Calculated properties

[r²SCAN] Li4Ca2MgSi2N6(11-1) (space group C2/m), Li termination above LiCaN: filled surface states above valence top = 0.21 eV, empty surface states below conduction bottom = 1.11 eV, tensile surface stress averaged over directions = 0.6 N/m
[r²SCAN] MgPdF6(10-11) (space group R-3), half a layer of Mg termination above F: filled surface states above valence top = 1.10 eV, tensile surface stress averaged over directions = -1.1 N/m
[r²SCAN] Cs2NaAl3F12 (space group R-3m), (0001) surface, ending in half a plane of Na over Cs: filled surface states above valence top = 0.59 eV, tensile surface stress averaged over directions = -0.2 N/m
[r²SCAN] SrAgSeF(001) (space group P4/nmm), half a layer of Ag termination above Se: filled surface states above valence top = 0.48 eV, tensile surface stress averaged over directions = -0.9 N/m
[r²SCAN+U] CrMoO4F (space group P4/nmm), (100) surface, ending in O over CrMoO2F: filled surface states above valence top = 0.30 eV, empty surface states below conduction bottom = 0.23 eV, tensile surface stress averaged over directions = 0.4 N/m
[r²SCAN+rVV10] SrLaCuSe3(001) (space group Cmcm), half a layer of SrCuSe termination above Se: filled surface states above valence top = 0.52 eV, tensile surface stress averaged over directions = -0.1 N/m
[r²SCAN] dysprosium oxysulfate(20-1) (space group C2/c), 2 O termination above O (remark: 4f levels left out): filled surface states above valence top = 0.36 eV, empty surface states below conduction bottom = 0.43 eV, tensile surface stress averaged over directions = 2.6 N/m
[r²SCAN] ordered Mg0.75Zn0.25O(01-18) (space group R-3m), Mg3ZnO4 termination above Mg3ZnO4: filled surface states above valence top = 0.11 eV, empty surface states below conduction bottom = 0.55 eV, tensile surface stress averaged over directions = 3.7 N/m
[r²SCAN+U] monoclinic iron(III) niobate(001) (space group P2/c), 2 O termination above FeNb: filled surface states above valence top = 0.24 eV, tensile surface stress averaged over directions = 1.1 N/m
[r²SCAN+rVV10] Bi3InS6(010) (space group Cmc21), 2 S termination above S and 3 Bi: filled surface states above valence top = 0.22 eV, tensile surface stress averaged over directions = -0.7 N/m
[r²SCAN+U] CaNiCoF6 (space group P42nm), (110) surface, ending in 2 F over F: filled surface states above valence top = 0.41 eV, empty surface states below conduction bottom = 0.60 eV, tensile surface stress averaged over directions = 0.8 N/m
[r²SCAN+U] AlVSbO6(110) (space group P42nm), 3 O termination above Al2V2Sb2O6: filled surface states above valence top = 0.88 eV, empty surface states below conduction bottom = 0.10 eV, tensile surface stress averaged over directions = 1.4 N/m